[hybrid DFT (HSE06)] a Ga vacancy with added H near the interface of amorphous SiO2 on amorphous InGaZnO4, 2.6 Å into the amorphous InGaZnO4 from interface 1 (remark: one site in one model; the glass itself may hold the carrier; includes a wider rearrangement of the stack; this method missed its lab check): defect level (+3/+2) above E_V of a-InGaZnO4 = 0.78 eV
[hybrid DFT (HSE06)] Al_Ga with added F near the a-Al2O3/a-InGaZnO4 interface, z = 0.4 Å into amorphous InGaZnO4, with z = 0 at interface 1 (remark: one site in one model; a metastable level; the glass itself may hold the carrier; includes a wider rearrangement of the stack; this method missed its lab check): defect level (+2/+1) above E_V of a-InGaZnO4 = 2.23 eV, defect level (+1/0) above E_V of a-InGaZnO4 = 2.02 eV, defect level (0/-1) above E_V of a-InGaZnO4 = 0.90 eV